Task: estimate the SevenNet-l3i5+D3(BJ) (machine-learned potential) result for monoclinic SnCaAs2O8 (C2/m, no. 12).
Answer: enthalpy of formation -1.75 eV per atom

Q: What does PBEsol give for trigonal Cd2RaP2 (P-3m1, no. 164)?
A: The enthalpy of formation is -0.54 eV per atom.

Q: What does PBEsol give for YSc3Sb3Te (Immm) (Immm order with 50% unlike pairs)?
A: The enthalpy of formation is -1.08 eV per atom.

Q: What does HSE06 give for tetragonal PbZr2 (I4/mcm, no. 140) (remark: doubtful: it includes the strain energy of another functional's geometry)?
A: The enthalpy of formation is -0.27 eV per atom.

Task: estimate the MACE-MPA-0 (machine-learned potential) result for cubic HgNi7 (Fm-3m, no. 225).
Answer: enthalpy of formation 0.18 eV per atom

Q: What does PBEsol give for rhombohedral Tl2Ni3SeS (R3m, no. 160)?
A: The enthalpy of formation is -0.28 eV per atom.

Task: estimate the r2SCAN-L result for Pd2InSn (Pmmm) (remark: doubtful: it includes the strain energy of another functional's geometry).
Answer: enthalpy of formation -0.28 eV per atom

Task: estimate the vdW-DF result for monoclinic CuNa2NiO4 (P2/m, no. 10) (remark: doubtful: it includes the strain energy of another functional's geometry).
Answer: enthalpy of formation -1.09 eV per atom

Task: estimate the AM05 result for cubic PbPdMgLi (F-43m, no. 216).
Answer: enthalpy of formation -0.43 eV per atom

Q: What does AM05 give for orthorhombic AgAlS2 (silver aluminum sulfide) (Ama2, no. 40)?
A: The enthalpy of formation is -0.64 eV per atom.

Q: What does PBEsol give for Ag3PSe4 (Pmn21)?
A: The enthalpy of formation is -0.07 eV per atom.

Q: What does MACE-MPA-0 (machine-learned potential) give for orthorhombic CrNb2Si6 (C222, no. 21)?
A: The enthalpy of formation is -0.45 eV per atom.

Task: estimate the r2SCAN+D3(BJ) result for monoclinic C10H16N2O3Se4 (C2/c, no. 15).
Answer: enthalpy of formation -0.14 eV per atom

Task: estimate the PBEsol result for tetragonal Zn4LiBa5 (P4/mmm, no. 123).
Answer: enthalpy of formation -0.10 eV per atom

Task: estimate the HSE06+D3(BJ) result for trigonal ZrI2 (zirconium diiodide) (P-3m1, no. 164) (remark: doubtful: it includes the strain energy of another functional's geometry).
Answer: enthalpy of formation -1.20 eV per atom
Experiment gives ZrI2 (phase not stated) a formation enthalpy of -259 kJ/mol (298 K).

Q: What does r2SCAN+D3(BJ) give for monoclinic SbAs3Se2Te4 (Pm, no. 6)?
A: The enthalpy of formation is -0.08 eV per atom.

Q: What does PET-OMat-S (machine-learned potential) give for triclinic RuNiIr6Rh4 (P-1, no. 2)?
A: The enthalpy of formation is 0.00 eV per atom.

Task: estimate the OFR2 result for trigonal TiTa2Si2C5 (P3m1, no. 156) (P3m1 chemical order, 10% hetero-pairs) (remark: doubtful: it includes the strain energy of another functional's geometry).
Answer: enthalpy of formation -0.13 eV per atom

Q: What does MS1 give for rhombohedral Zr2HfS3Se3 (R3, no. 146) (remark: doubtful: it includes the strain energy of another functional's geometry)?
A: The enthalpy of formation is -1.52 eV per atom.

Task: estimate the LDA result for tetragonal Cu2BaO2 (I4_1/amd, no. 141) (remark: doubtful: it includes the strain energy of another functional's geometry).
Answer: enthalpy of formation -1.49 eV per atom

Task: estimate the SevenNet-l3i5 (machine-learned potential) result for rhombohedral Mg2Hg5S7 (R-3m, no. 166).
Answer: enthalpy of formation -0.35 eV per atom

Task: estimate the mBEEF result for rhombohedral RuNaO3 (R-3c, no. 167) (remark: not the ground state; doubtful: it includes the strain energy of another functional's geometry).
Answer: enthalpy of formation -1.37 eV per atom

Task: estimate the OFR2 result for tetragonal Ag4Pt5 (I4/mmm, no. 139) (remark: doubtful: it includes the strain energy of another functional's geometry).
Answer: enthalpy of formation 0.01 eV per atom

Q: What does HSE06 give for hexagonal BiPdHf (P-62m, no. 189) (remark: doubtful: it includes the strain energy of another functional's geometry)?
A: The enthalpy of formation is -0.35 eV per atom.